| compound | symmetry | method | lowest optical phonon at the zone centre (negative if imaginary) [cm⁻¹] | mean electronic relative permittivity | long-wavelength refractive index (mean over directions) |
|---|---|---|---|---|---|
| Ba₂Ag₅BiSe₅S | Cm | DFT (r2SCAN) | -34.80 | 8.608 | 2.934 |